Calculated properties

Q: What does GGA-PBEsol give for rhombohedral LuNaSSe [R-3m, rhombohedral]?
A: The Debye temperature derived from elastic moduli is 167.8 K.

Task: estimate the GGA-PBEsol result for trigonal YTiZr [P3m1, trigonal].
Answer: Debye temperature derived from elastic moduli 241.1 K

Task: estimate the GGA-PBEsol result for CaAl2C2 [P-3m1].
Answer: Debye temperature derived from elastic moduli 848.1 K

Q: What does MEAM (force field) give for Co5NiAl2 [I4/mmm]?
A: The Debye temperature derived from elastic moduli is 569.0 K.

Task: estimate the HSE result for hexagonal VRuGe [P-6m2, hexagonal].
Answer: Debye temperature derived from elastic moduli 396.1 K

Task: estimate the GGA-PBEsol result for hexagonal TaNiGe [P-6m2, hexagonal].
Answer: Debye temperature derived from elastic moduli 363.0 K

Q: What does vdW-DF2 give for trigonal CaAg2Se2 [P-3m1, trigonal]?
A: The Debye temperature derived from elastic moduli is 206.3 K.

Task: estimate the LDA result for LiSrP [P4/nmm].
Answer: Debye temperature derived from elastic moduli 396.6 K

Task: estimate the PET-OMAD-S (machine-learned potential) result for HfTi3S8 [R-3m].
Answer: Debye temperature derived from elastic moduli 330.1 K

Task: estimate the HSE result for rhombohedral BaSrSe2O6 [R-3, rhombohedral].
Answer: Debye temperature derived from elastic moduli 265.2 K

Q: What does r²SCAN give for GaAsO4 [C2221]?
A: The Debye temperature derived from elastic moduli is 310.5 K.

Q: What does GGA-PBEsol give for rhombohedral Sr2AsBr [R-3m, rhombohedral]?
A: The Debye temperature derived from elastic moduli is 217.4 K.

Q: What does GGA-PBEsol give for tetragonal NbPt [P4/nmm, tetragonal]?
A: The Debye temperature derived from elastic moduli is 282.9 K.

Task: estimate the LDA result for rhombohedral LiAgTaNbO6 [R3, rhombohedral].
Answer: Debye temperature derived from elastic moduli 450.4 K

Q: What does GGA-PBEsol give for tetragonal Cs3AgBr2 [I4/mmm, tetragonal]?
A: The Debye temperature derived from elastic moduli is 101.5 K.

Task: estimate the GFN1-xTB (tight binding) result for monoclinic Ga2Al2As3Sb [C2, monoclinic].
Answer: Debye temperature derived from elastic moduli 266.7 K

Task: estimate the GGA-PBEsol result for cubic V2MoFe [F-43m, cubic].
Answer: Debye temperature derived from elastic moduli 489.1 K

Task: estimate the GGA-PBEsol result for orthorhombic Cs2InSb [Amm2, orthorhombic].
Answer: Debye temperature derived from elastic moduli 96.12 K

Task: estimate the MACE-MPA-0+D3(BJ) (machine-learned potential) result for CdAlAsO [Pca21].
Answer: Debye temperature derived from elastic moduli 235.0 K

Q: What does GGA-PBEsol give for tetragonal Ir2InGa [P4/mmm, tetragonal]?
A: The Debye temperature derived from elastic moduli is 304.3 K.

Task: estimate the GGA-PBEsol result for orthorhombic TaW5 [Cmmm, orthorhombic].
Answer: Debye temperature derived from elastic moduli 360.6 K

Task: estimate the PET-OMat-S (machine-learned potential) result for orthorhombic Al3P2As [Imm2, orthorhombic].
Answer: Debye temperature derived from elastic moduli 472.5 K

Task: estimate the r²SCAN result for CuInS2 [R3m].
Answer: Debye temperature derived from elastic moduli 269.5 K
Experimentally, CuInS2 (I-42d) has a Debye temperature of 273 K (T -> 0 K).

Task: estimate the HSE result for CsIrSe2 [P-3m1].
Answer: Debye temperature derived from elastic moduli 241.9 K